formula	symmetry	system	method	remark	result
As2Se3	P-1	Mg on As's site, site 2i at 0.06 0.13 0.16, in the growth that favours it most	r2SCAN+rVV10 with HSE06 band edges	further charges may be stable	ΔHf (EF = E_VBM + Eg/2) 1.28 eV
CrMoO4	No. 35	(111) facet, terminated by a half layer of Cr, with O and MoO beneath	r2SCAN	-	magnetization integrated within the sphere around each topmost Cr atom 2.21 μB
Sr2OsH6	Fm-3m	(111) surface, ending in Sr over 3 H	r2SCAN	-	directionally averaged tensile surface stress 1.1 N/m
alpha-Al2O3	R-3c	Hf on Al's site next to Zn on Al's site	PBE0	-	trap level Et − Ev (2+/+) 0.61 eV; trap level Et − Ev (+/0) 0.75 eV; trap level Et − Ev (0/-) 7.72 eV
vacancy-ordered double perovskite Cs2TeCl6	-	(331) facet, terminated by 2 Cl (out of CsCl3), with CsCl (out of CsCl3) and Te beneath, from the bulk band edges	HSE06	-	EA 3.57 eV
Ti5NbBi2	No. 115	(001) facet, terminated by a half layer of Ti, with Bi beneath	r2SCAN	-	specific surface energy 1.41 J/m2
Ca2BiO2(AsO4)	No. 36	lanthanum-on-calcium substitution, at the allowed chemical potentials that minimize its formation energy	r2SCAN with HSE06 band edges	-	ΔHf (EF = E_VBM + Eg/2) 0.35 eV
Bi2Al4O9	Pbam	interstitial Bi	r2SCAN with HSE06 band edges	further charges may be stable	number of unpaired electrons per defect of charge +3 0.00; number of unpaired electrons per defect of charge +2 1; number of unpaired electrons per defect of charge +1 0.00
ordered PbZr0.8Ti0.2O3	No. 8	thallium-on-lead substitution, at (-0.0, 0, 0.8), Wyckoff 2a	r2SCAN with HSE06 band edges	further charges may be stable	trap level Et − Ev (+/-) 0.74 eV; trap depth Ec − Et (+/-) 3.25 eV
LiGeSe2	P-1	P on Se's site, site 2i at 0.29 0.78 0.4, in the growth that favours it most	r2SCAN with HSE06 band edges	further charges may be stable	ΔHf (EF = E_VBM + Eg/2) 0.83 eV
HfV2O6	No. 12	(001) facet, O-terminated, with V beneath, from the bulk band edges	r2SCAN+U	-	ionisation energy 5.44 eV
HfAuGa	P-6m2	(0001) surface, ending in Au over Ga and, on the other side, ending in Hf over Au	r2SCAN	-	surface energy averaged over both terminations 1.69 J/m2; mean direction-averaged surface stress (tensile positive) -1.7 N/m